{"compound": "VMnCo4Si2", "space_group": "R-3m", "method": "r²SCAN", "largest site-resolved magnetic moment [Bohr magnetons]": 3.27, "magnetization [T]": 1.05, "magnitude of the spin polarization at the Fermi level [%]": 100, "magnetic energy difference ΔE = E_other − E_FM (lowest-energy other order) [meV per magnetic atom]": 54}
{"compound": "α-Bi2Mo3O12", "system": "Cr at the Bi position", "method": "the study of a defect (r2SCAN, against HSE06's band edges)", "ΔE_f of the defect at midgap under optimal growth conditions for its formation [eV]": 1.81}
{"compound": "orthorhombic Bi2O2S", "space_group": "Pnnm, orthorhombic", "system": "start: r²SCAN", "method": "G0W0@r2SCAN", "smallest direct energy gap from single-shot GW with r²SCAN orbitals and eigenvalues [eV]": 2.15, "minimum direct gap minus fundamental gap from G0W0 on top of r2SCAN [eV]": 0.43}
{"compound": "monoclinic Bi7Cs3Se12", "space_group": "Cm, monoclinic", "method": "r2SCAN+rVV10", "heat of formation [eV per atom]": -0.7}
{"compound": "monoclinic KMnO6WY", "space_group": "P21, monoclinic", "method": "r²SCAN", "heat of formation [eV per atom]": -2.7}
{"compound": "TlV2SbO8", "space_group": "Pnma", "method": "HSE06", "V/N [Å3/atom]": 16}
{"compound": "orthorhombic AuKSe", "space_group": "Cmcm, orthorhombic", "system": "spin-restricted", "method": "r2SCAN+rVV10", "crystallographic density D_x [g/cc]": 6.11, "E_coh per atom [eV per atom]": 3.28}
{"compound": "orthorhombic AsPdZr", "space_group": "Pmmn, orthorhombic", "system": "(031) surface plane", "method": "r²SCAN", "E_vac − E_F [eV]": 4.3}
{"compound": "BaC2O2N4·3H2O", "space_group": "Pnma", "method": "r2SCAN+rVV10", "heat of formation [eV per atom]": -0.9}
{"compound": "Cr8Hf7RuF48", "space_group": "P-1", "method": "r2SCAN+U", "remark": "the magnetic order is undecided", "magnetization M [μ_B/atom]": 0.5}
{"compound": "orthorhombic BiZr", "space_group": "Cmcm, orthorhombic", "method": "r2SCAN+rVV10", "heat of formation [eV per atom]": -0.5}
{"compound": "tetragonal As3CsZn4", "space_group": "P4/mmm, tetragonal", "system": "(001) surface plane", "method": "r²SCAN", "remark": "may be polar", "specific surface energy [J m-2]": 0.6}